Computed values

Within optB88-vdW+SOC, Mg2Fe3Ga (R-3m) is found to have an average DOS within approximately ±0.2 eV of the Fermi level of 0.950 states/eV per atom, a maximum spin magnetic moment on a single atom of 2.124 μ_B and a maximum absolute local orbital moment of 0.053 μ_B. TiFe4Ir (F-43m, No. 216) was studied in r²SCAN (remark: doubtful), where its average DOS within approximately ±0.2 eV of the Fermi level equals 0.853 states/eV per atom, its spin polarisation in the vicinity of the Fermi level equals -58.70 %, its modulus of rigidity (Hill average) equals 89.42 GPa, its Young's modulus E in the Hill approximation equals 231.8 GPa, its c11 equals 285.6 GPa and its c12 equals 141.4 GPa. Within PBEsol+D3, elemental bismuth (P63/mmc, No. 194) is found to have an average DOS within approximately ±0.2 eV of the Fermi level of 0.597 states/eV per atom and an average Fermi velocity of 12.64 10⁵ m/s. An ultrathin sheet of TiSnTeS3 was studied in r²SCAN, where its average DOS within approximately ±0.2 eV of the Fermi level equals 0.182 states/eV per atom.